DFT results

formula  space group  system  method  remark  result
NiSe2V2O10  P-1, #2  neutral Va_V center, pure-element reservoirs, 30-atom supercell  GGA-PBEsol  -  ΔEf 11.61 eV
Y4N3  Pm-3m  -  r2SCAN-L  -  electronic density of states near the Fermi level (within about 0.4 eV) 0.362 states/eV per atom
YGeS(1 0 0)  P4/nmm, #129  thickness t = 11.2 Å  HISS+SOC  doubtful: it includes the strain energy of another functional's geometry  surface energy γ 1.17 J/m2
CrPt6Sb  P4/mmm, #123  neutral Vac_Pt center (next to 2 Cr, 8 Pt and 2 Sb), calculated in a cell of 32 atoms  GGA-PBEsol  -  electronic density of states near the Fermi level (within about 0.4 eV) 0.911 states/eV per atom; spin polarization P close to the Fermi level 48.68 %; total spin moment ms of the cell 13.34 μB; largest single-site spin moment (m_max) 2.958 μB